Calculated properties

rev-vdW-DF2//r2SCAN+rVV10 run on α-cristobalite SiO2(101) slab terminated by 4.9 single Si–OH groups per nm² of surface, etch step (*O)3Si(NH2) + H2O(g) → (*O)3Si(OH) + NH3(g) (H2O replacing NH2), 1.63 nm² supercell (remark: r2SCAN+rVV10 missed its lab check on barriers) finished: E(TS) − E(adsorbed reactants) = 1.40 eV, relative TS energy (separated reactants = 0) = 0.70 eV, reverse barrier from the adsorbed products = 1.21 eV
rev-vdW-DF2//r2SCAN+rVV10 run on Si(100)-(2×1) slab, one OH plus one H per dimer, every OH on the same row side, etch step (*Si)2(*SiH)Si(OH) + H2O(g) + H2O(g) → (*Si)2Si(OH)2 + *SiH2 + H2O(g) (H2O breaking the Si-Si dimer bond, with a second H2O as the proton's relay), surface unit cell of 1.18 nm² (remark: r2SCAN+rVV10 missed its lab check on barriers; a higher saddle may lie on the way) finished: forward activation barrier starting from the adsorbed reactant = 1.67 eV, transition-state energy vs. reactants at infinite separation = 0.35 eV, reverse barrier from the adsorbed products = 1.56 eV
rev-vdW-DF2//r2SCAN+rVV10 run on hydrogen-passivated silicon (001) 2×1 surface at +1.5% strain parallel to the surface, reaction Ge (second layer) + Si (top layer) → Ge (top layer) + Si (second layer) (direct exchange between the top two layers; the two bonded atoms swap places directly, with no adatom or vacancy to help), surface cell area 2.44 nm² (remark: not checked against measurements; a bare dimer is flat rather than buckled in some state; on this stretched face a flat dimer may be lower) finished: ΔE‡ = 3.50 eV, reverse barrier = 3.39 eV
rev-vdW-DF2//r2SCAN+rVV10 run on Ge(110) surface with each topmost Ge atom bonded to one H atom, etch step (*Ge)(*GeH)2GeH + HF(g) → (*Ge)(*GeH)GeHF + *GeH2 (HF breaking the Ge-Ge chain bond), 1.36 nm² supercell (remark: r2SCAN+rVV10 missed its lab check on barriers) finished: E(TS) − E(adsorbed reactants) = 1.80 eV, relative TS energy (separated reactants = 0) = 1.65 eV, reverse barrier = 1.05 eV